Task: estimate the LDA result for neutral Au_In in YAuIn in P31m, no. 157 (calculated in a cell of 27 atoms).
Answer: average DOS within approximately ±0.4 eV of the Fermi level 0.506 states/eV per atom

Q: What does r2SCAN give for Cd substituting for Ag (9-fold site) in CaAg4Al6 in P-6m2 (1 in 12)?
A: The average DOS within approximately ±0.4 eV of the Fermi level is 0.282 states/eV per atom.

Task: estimate the r2SCAN+rVV10 result for WIr₃ in Pm3̄m, no. 221.
Answer: average DOS within approximately ±0.4 eV of the Fermi level 0.729 states/eV per atom

Q: What does r2SCAN+rVV10 give for ordered Y₃In₀.₇₅Al₀.₂₅ in P4/mmm, no. 123?
A: The average DOS within approximately ±0.4 eV of the Fermi level is 1.158 states/eV per atom.

Task: estimate the N12 result for Rh₂Co₁₂NiPt in I4/mmm, no. 139.
Answer: average DOS within approximately ±0.4 eV of the Fermi level 1.338 states/eV per atom, spin polarisation of the electronic states near the Fermi level -43.68 % and maximum spin magnetic moment on a single atom 1.592 μ_B

Task: estimate the PBEsol result for Ti_V in V₂WB₆ in P6/mmm, no. 191 (1/6 substitution).
Answer: average DOS within approximately ±0.4 eV of the Fermi level 0.417 states/eV per atom

Task: estimate the rVV10 result for Bi_Ta in TiTaW₆ in P4/mmm, no. 123 (1/4 substitution).
Answer: average DOS within approximately ±0.4 eV of the Fermi level 0.612 states/eV per atom

Q: What does AM05 give for Hf_Sc (site 2 of 4) in Sc₉ZrIn₂ in P4/mmm, no. 123 (5.56% Hf substitution)?
A: The average DOS within approximately ±0.4 eV of the Fermi level is 1.354 states/eV per atom.